## open-framework Si (Si24) (space group Cmcm), P = 8 GPa
HSE06@PBE results
remark: doubtful: the step to a band edge, which was taken from another method's bands, may not hold here
theoretical energy band gap: 0.93 eV
experiment: Si (Si24, orthorhombic, Cmcm) at ambient pressure: band gap = 1.3 eV (direct, approximate value)